First-principles data

| formula | space group | system | theory | remark | result |
|---|---|---|---|---|---|
| Sr5Si4 | C2/m | - | MACE-MPA-0 (machine-learned potential) | - | enthalpy of formation -0.40 eV per atom |
| TlAsTe2 | R3m | neutral Cu_i, 28-atom cell, from the pure elements | rev-vdW-DF2 | doubtful: it includes the strain energy of another functional's geometry | defect formation enthalpy ΔH_f 0.62 eV |